DFT results

1. Tl2Te3 (space group C2/c): HSE06 with spin-orbit coupling inversion energy by HSE06 (negative if inverted) 0.83 eV, band gap by HSE06 with spin-orbit coupling 0.44 eV, topological band gap by HSE06 0.00 eV